{"compound": "bare monoclinic HfO2(-111)", "system": "ordered monolayer of the thiol C7H8S (R-SH → RS* + H*, R = benzyl, H* on a surface anion)", "method": "r²SCAN+rVV10 on rev-vdW-DF2 geometries", "remark": "this kind of calculation missed its lab check; at one density or more, protons moved, so the layer isn't quite the equation's product", "packing density with the lowest energy per molecule (out of 2.29 and 4.58) [molecules/nm²]": 2.29}
{"compound": "pristine (101) face of TiO2 in the anatase structure", "system": "ordered monolayer of the phosphonic acid C11H25O4P (R-PO(OH)2 → RPO3H* + H*, R = 11-hydroxyundecyl, H* on a surface anion)", "method": "rev-vdW-DF2", "remark": "this kind of calculation missed its lab check; at one density or more, protons moved, so the layer isn't quite the equation's product", "packing density with the lowest energy per molecule (out of 2.58, 3.45 and 5.17) [molecules/nm²]": 2.58}